Computed values

Nb2RhAl3 (space group P6_3/mmc, no. 194), (10-10) slab, terminated by Nb2Al over 2 Al
functional: DFT-r2SCAN
mean in-plane tensile surface stress: 0.4 N/m